When a substitutional cobalt impurity at the manganese site (CoMn) (3-fold site) in orthorhombic PtRuMn₂P₂ (Pmn2₁, no. 31) (25% Co) is calculated with DFT (PBEsol), the density of states within about 0.4 eV of the Fermi level is 0.513 states/eV per atom, the spin polarisation near the Fermi level is -23.33 %, the net spin moment of the cell is 10.04 μB and the largest spin moment on one atom is 2.949 μB.
When orthorhombic Ir₂GeSi (Pmm2, no. 25) is calculated with r2SCAN meta-GGA, the density of states within about 0.4 eV of the Fermi level is 0.406 states/eV per atom.